Calculated properties

Calculations on Ga2MgF6 in C2/c, monoclinic with r²SCAN yield a valence-band separation E_v1 − E_v2 of 0.81 eV.